DFT results

crystal & case & theory & remark & result \\
\hline
PbTi2C MAX phase & - & LAK & not checked against measurements & total Fermi surface area, summed over both spins 24.4 Å⁻²; Fermi velocity averaged over the Fermi surface 5.32 ×10⁵ m/s; density of states at the Fermi level 0.512 states/(eV atom) \\
overall reaction Mo(PF3)6 (g) + 3O2 (g) → Mo (s) + 6POF3 (g) & - & ωB97M-V with measured sublimation enthalpies & this method missed its lab check & reaction enthalpy at 298 K -15.08 eV \\
WBr2 on Si-terminated tetragonal WSi2(112) & - & rev-vdW-DF2 & this method missed its lab check & formation energy E_f with respect to solid tungsten and gaseous HBr and H2 -2.46 eV \\
B1 MgO & Au_Mg & DD-RSH-CAM & this method missed its lab check on levels & zero-phonon line for hole capture in charge state -1 4.65 eV; relaxation energy E_rel (hole capture, initial charge -1) 1.46 eV; mean phonon energy Eph for capture of a hole by the -1 charge state 72 meV; lower limit of the Huang-Rhys parameter for hole capture at q = -1 20.3; classical energy barrier for hole capture by multiphonon emission at charge -1 1.74 eV; PL band maximum ħω_max for radiative capture of a VBM hole in charge state -1 3.19 eV \\
amorphous Al2O3 with 7.2×10¹⁴ OH/cm² & reaction [CH3O3S]* + MoO2Cl2 → Cl* + [CH3O3S]MoO2Cl at a full inhibitor layer of methanesulfonic acid (bound by MeSO3H + OH* → CH3SO3* + H2O; 3.6 per nm²), 1.11 nm² cell & r2SCAN+rVV10 & not checked against measurements; from a constrained structure, not a true saddle; one patch of a glass that a learned potential made; the slab has a lower form; the true top may be higher & transition-state energy relative to the separated reactants 0.10 eV; surface reaction barrier starting from the adsorbed state 1.03 eV \\
clean RuAl(110) & Al atom (in C2H6Al; bonded to 2 C, and to 2 Ru of the surface) of reacted AlHMe2 (split into C2H6Al (on Ru) and H (on Ru)), coverage 1.00 per nm² & r2SCAN+rVV10 & other products may be lower & length of the shortest aluminum–carbon bond 1.95 Å; largest bonded Al–C distance 2.20 Å; distance from Al to the nearest surface Ru atom 2.45 Å; d_max(Al–Ru) to the surface 2.46 Å; z coordinate relative to the highest non-hydrogen atom of the slab without adsorbate 2.0 Å \\
oxidation of the Si–Ge bond in Si(OSiH3)2(GeH3)-GeH3 (a cluster model of native-oxide-covered SiGe) by aqueous peracetic acid & 3 further explicit waters, etchant at 1 mol/L, multistep oxidation & ωB97M-V/SMD//B3LYP-D4 & this method missed its lab check; ωB97M-V's barriers for Ge and SiGe are far above those from measured etch rates & Gibbs free energy barrier at 25 °C (largest rise from the reactants or any preceding minimum) 79.4 kJ/mol; log10 of the reaction rate per bond in 1/s from the Eyring equation at 25 °C with 1 M etchant -1.1; log_10 of the second-order transition-state theory rate constant per bond in M⁻¹ s⁻¹ (25 °C, dilute limit) -1.1 \\
H loss from hfac* to give CF3C(O)CC(CF3)O* and H* on the (211) surface of rhodium & hfac: hexafluoroacetylacetonate & rev-vdW-DF2 & not checked against measurements & ΔE_rxn (species adsorbed separately) 0.32 eV \\